Simulation summary

## Fe₃O₁₀P₂ (P2₁/c)
r2SCAN+U shifted to the HSE06 gap results
refractive index at 589 nm (at 44° from c): 2.29
refractive index at 589 nm (along b): 2.92
refractive index at 589 nm (at 15° from a): 3.09

## Sb₂Se₂S (R3̄m)
r2SCAN+rVV10 results
gap slope with pressure: -154 meV/GPa
calculated gap slope with log volume: 4.89 eV
calculated least direct gap slope with log volume: 4.89 eV
hydrostatic bulk modulus: 31.7 GPa

## silver bismuth platinum telluride (AgBiPtTe₃) (Pnma)
r2SCAN+rVV10 results
mean Bader charge (Ag): 0.11 e
mean Bader charge (Bi): 0.71 e
mean Bader charge (Pt): -0.57 e
mean Bader charge (Te): -0.09 e

## intermetallic CaPd₂Au₃ (P6/mmm)
r2SCAN meta-GGA results
electrons per atom (filled shells, Pd 4d): 9.6
band centre from the Fermi level (filled shells, Pd 4d): -2.18 eV
electrons per atom (filled shells, Au 5d): 9.7
band centre from the Fermi level (filled shells, Au 5d): -4.38 eV

## intermetallic YCo₂Sn₂ (P2₁/m)
r2SCAN meta-GGA results
energy of formation: -0.20 eV per atom

## Eu6NpO12 (R-3)
r2SCAN meta-GGA results
shear modulus: 61.3 GPa
Young's modulus: 160 GPa
Poisson ratio: 0.31
density: 7.92 g/cm³
hydrostatic bulk modulus: 137 GPa
universal anisotropy index: 0.12

## intermetallic La₃Ni₃Ir (Cmcm)
r2SCAN meta-GGA results
electrons per atom (filled shells, Ir 5d): 8.0
band centre from the Fermi level (filled shells, Ir 5d): -2.69 eV

## C₅H₉Cl₅MoNO₂ (P2₁)
HSE06 hybrid DFT results
calculated least direct gap: 3.40 eV